First-principles data

- N on O's site in amorphous InGaZnO4 of low density (5.53 g/cm³), at an O site originally bonded to Ga at 1.85 Å, Zn at 1.87 Å, Zn at 1.97 Å: HISS (remark: a learned potential made the glass; not checked against measurements, and a related check on crystals missed; one site in one model) (1+/1-) level's depth below the conduction band minimum 0.80 eV, (1+/1-) level relative to the valence band maximum 2.76 eV